Formula	Symmetry	Functional	Remark	Magnetic moment [μ_B/atom]
tetragonal Pd15Se2	P4mm	DFT (r2SCAN)	the magnetic order is undecided	0.21
tetragonal MoZr2MgN4	I-4m2	DFT-PBEsol	-	0.00